Computed values

According to r2SCAN+rVV10, SiMe3(NMe2) adsorbed on bare amorphous InGaZnO4 (undissociated, 0.86 molecules/nm²) (remark: one small patch, and a learned potential made the glass) has a Bader charge on the adsorbate (net, positive for electron loss) of 0.15 e and a vacuum level shift upon adsorption of -1.19 eV.
According to r2SCAN+rVV10, HNMe2 adsorbed on α-cristobalite SiO2(101) with 4.9 F per nm² (undissociated, 0.61 molecules/nm²) has a Bader charge on the adsorbate (net, positive for electron loss) of 0.09 e and a vacuum level shift upon adsorption of -0.84 eV.
According to rev-vdW-DF2, the Al(CH₃)₃ adsorbate on the Al termination of RuAl(100) with an existing CH₃ adlayer (2.8 CH₃ nm⁻²) (slab area 1.07 × 10⁻¹⁴ cm² per cell) has a Bader charge on the adsorbate (net) of -0.30 e, a ΔΦ_ads of -0.24 eV and a maximum harmonic vibrational wavenumber of the adsorbate of 3005 cm^-1.
According to rev-vdW-DF2, surface-bound Ir(CH₂CHCH₂)(CO)₂ on IrSi (011) in the b < a < c axis setting, Si-terminated has a Bader charge on the adsorbate (net) of -0.89 e, a work function change upon adsorption at one adsorbate per 1.57 nm² of -0.18 eV and a maximum harmonic vibrational wavenumber of the adsorbate of 3106 cm^-1.
According to rev-vdW-DF2, CH₃CC bound to the silicon-terminated (10-11) face of hexagonal-phase MoSi₂ has a Bader charge on the adsorbate (net) of -2.23 e, a work function change upon adsorption at one adsorbate per 1.07 nm² of -0.28 eV and a maximum harmonic vibrational wavenumber of the adsorbate of 2997 cm^-1.
At the r2SCAN+rVV10 level, HCl on the monoclinic HfO₂(-111) facet, hydroxylated with 2.3 terminal and 2.3 bridging OH per nm² and carrying 2.3 H₂O per nm² (undissociated, 0.76 molecules/nm²) (remark: at best metastable, as a reacted form is lower in r2SCAN+rVV10) shows a Bader charge on the adsorbate (net, positive for electron loss) of -0.04 e and a vacuum level shift upon adsorption of 0.17 eV.
At the r2SCAN+rVV10 level, H₂S on clean In₀.₅Ga₀.₅As(110) (undissociated, 0.69 molecules/nm²) (remark: the alloy is an ordered stand-in) shows a Bader charge on the adsorbate (net, positive for electron loss) of 0.04 e and a vacuum level shift upon adsorption of -0.16 eV.
According to rev-vdW-DF2, CCHOH(ads) on Ru(0001) has a Bader charge on the adsorbate (net) of -0.43 e, a work function change upon adsorption at one adsorbate per 1.02 nm² of -0.10 eV and a maximum harmonic vibrational wavenumber of the adsorbate of 3398 cm^-1.
At the r2SCAN+rVV10 level, HCl adsorbed on GaN(0001), with three Cl for every four top Ga atoms (coverage 0.95 per nm², intact) (remark: the slab has an unscreened polarization field) shows a Bader charge on the adsorbate (net, positive for electron loss) of -0.01 e and a vacuum level shift upon adsorption of 0.32 eV.
At the r2SCAN+rVV10 level, BF3 adsorbed on a free sheet of graphene (coverage 0.77 per nm², intact) shows a Bader charge on the adsorbate (net, positive for electron loss) of -0.03 e and a change in work function on adsorption (ΔΦ) of 0.05 eV.
According to r2SCAN+rVV10, 3-hexyne adsorbed on hydroxylated anatase TiO2(001), with 4.7 terminal OH per nm² (undissociated, 0.78 molecules/nm²) (remark: the real surface's reconstruction is left out) has a Bader charge on the adsorbate (net, positive for electron loss) of 0.06 e and a vacuum level shift upon adsorption of -0.28 eV.
At the r2SCAN+rVV10 level, AlMe3 adsorbed on bare β-Mo2N(001) (undissociated, 0.69 molecules/nm²) (remark: the surface is metastable, as it has a lower form) shows a Bader charge on the adsorbate (net, positive for electron loss) of -0.06 e and a change in work function on adsorption (ΔΦ) of -0.28 eV.
According to r2SCAN+rVV10, MeSH adsorbed on bare Ge(100), with buckled dimers (p(2×2)) (undissociated, 0.78 molecules/nm²) has a Bader charge on the adsorbate (net, positive for electron loss) of 0.14 e and a vacuum level shift upon adsorption of -0.54 eV.
According to rev-vdW-DF2, CN adsorbed on Si-terminated tetragonal WSi2(112) has a Bader charge on the adsorbate (net) of -0.85 e, a work function change upon adsorption at one adsorbate per 1.24 nm² of 0.77 eV and a maximum harmonic vibrational wavenumber of the adsorbate of 2163 cm^-1.
According to r2SCAN+rVV10, C₂H₆ on a Si(100)-(2×1) slab whose dimer atoms each carry one H (undissociated, 0.85 molecules/nm²) has a Bader charge on the adsorbate (net, positive for electron loss) of -0.01 e and a vacuum level shift upon adsorption of -0.05 eV.
According to r2SCAN+rVV10, 1,5-cyclooctadiene adsorbed on hydroxylated α-Al2O3(0001), with 15.3 bridging OH per nm² (undissociated, 0.73 molecules/nm²) has a Bader charge on the adsorbate (net, positive for electron loss) of 0.03 e and a vacuum level shift upon adsorption of 0.35 eV.
At the r2SCAN+rVV10 level, Cu(100) with adsorbed O₃ and no other surface species or termination layer (undissociated, 0.99 molecules/nm²) (remark: at best metastable, as a reacted form is lower in r2SCAN+rVV10) shows a Bader charge on the adsorbate (net, positive for electron loss) of -1.19 e and a change in work function on adsorption (ΔΦ) of 0.50 eV.
At the r2SCAN+rVV10 level, InMe3 adsorbed on bare θ-TaN(0001), ending in Ta (undissociated, 1.12 molecules/nm²) (remark: the surface is metastable, as it has a lower form; at best metastable, as a reacted form is lower in r2SCAN+rVV10) shows a Bader charge on the adsorbate (net, positive for electron loss) of -0.11 e and a change in work function on adsorption (ΔΦ) of -1.49 eV.
According to rev-vdW-DF2, IrCl(CO)(ads) on Ir(111) has a Bader charge on the adsorbate (net) of -0.34 e, a work function change upon adsorption at one adsorbate per 1.03 nm² of -0.03 eV and a maximum harmonic vibrational wavenumber of the adsorbate of 1801 cm^-1.
According to r2SCAN+rVV10, the MeOH adsorbate on a clean TiN(100) surface (undissociated, 0.86 molecules/nm²) (remark: the program warned about an electronic state) has a Bader charge on the adsorbate (net, positive for electron loss) of -0.02 e and a change in work function on adsorption (ΔΦ) of -0.42 eV.
According to rev-vdW-DF2, Rh(C2H5)F5 adsorbed on Rh(111) (remark: some starts fell apart, so it may be short-lived) has a Bader charge on the adsorbate (net) of -1.20 e, a work function change upon adsorption at one adsorbate per 1.01 nm² of 1.13 eV and a maximum harmonic vibrational wavenumber of the adsorbate of 3045 cm^-1.
At the r2SCAN+rVV10 level, Si(OEt)4 adsorbed on 4H-SiC(0001), with one H on each top Si atom (undissociated, 0.64 molecules/nm²) shows a Bader charge on the adsorbate (net, positive for electron loss) of -0.03 e and a vacuum level shift upon adsorption of -0.17 eV.
At the rev-vdW-DF2 level, CH adsorbed on Si-terminated Mo5Si3(110) shows a Bader charge on the adsorbate (net) of -1.18 e, a work function change upon adsorption at one adsorbate per 1.01 nm² of -0.09 eV and a maximum harmonic vibrational wavenumber of the adsorbate of 3017 cm^-1.
At the rev-vdW-DF2 level, acac adsorbed on Pt(111) (acac: acetylacetonate) shows a Bader charge on the adsorbate (net) of -0.32 e, a work function change upon adsorption at one adsorbate per 1.29 nm² of -1.03 eV and a maximum harmonic vibrational wavenumber of the adsorbate of 3063 cm^-1.
According to rev-vdW-DF2, CHNH adsorbed on θ-CuAl₂(001) with Al termination has a Bader charge on the adsorbate (net) of -1.83 e, a work function change upon adsorption at one adsorbate per 1.46 nm² of -0.16 eV and a maximum harmonic vibrational wavenumber of the adsorbate of 3433 cm^-1.
According to rev-vdW-DF2, CCO(ads) on Mo(111) has a Bader charge on the adsorbate (net) of -1.89 e, a work function change upon adsorption at one adsorbate per 1.2 nm² of 0.24 eV and a maximum harmonic vibrational wavenumber of the adsorbate of 1136 cm^-1.
According to rev-vdW-DF2, Zn(Me-amd) adsorbed on Co(0001) (Me-amd: N,N'-dimethylacetamidinate) (remark: some starts fell apart, so it may be short-lived) has a Bader charge on the adsorbate (net) of -0.01 e, a work function change upon adsorption at one adsorbate per 0.85 nm² of -1.60 eV and a maximum harmonic vibrational wavenumber of the adsorbate of 3066 cm^-1.
At the r2SCAN+rVV10 level, BCl₃ adsorbate on a bare β-Si₃N₄(0001) slab (undissociated, 0.67 molecules/nm²) (remark: the surface is metastable, as it has a lower form; at best metastable, as a reacted form is lower in r2SCAN+rVV10) shows a Bader charge on the adsorbate (net, positive for electron loss) of 0.06 e and a vacuum level shift upon adsorption of -0.60 eV.
At the r2SCAN+rVV10 level, B₂H₆ adsorbate on hydroxylated rutile SnO₂(110) with surface densities of 4.7 nm⁻² terminal OH and 4.7 nm⁻² bridging OH (undissociated, 0.78 molecules/nm²) shows a Bader charge on the adsorbate (net, positive for electron loss) of 0.00 e and a vacuum level shift upon adsorption of 0.01 eV.
At the r2SCAN+rVV10 level, HBr on clean GaAs(110) (undissociated, 0.74 molecules/nm²) (remark: at best metastable, as a reacted form is lower in r2SCAN+rVV10) shows a Bader charge on the adsorbate (net, positive for electron loss) of 0.03 e and a vacuum level shift upon adsorption of -0.32 eV.
According to rev-vdW-DF2, the TiCl₂ adsorbate on the Si termination of TiSi(210) (axis convention b < c < a) has a Bader charge on the adsorbate (net) of -0.08 e, a work function change upon adsorption at one adsorbate per 0.97 nm² of -0.02 eV and a maximum harmonic vibrational wavenumber of the adsorbate of 380 cm^-1.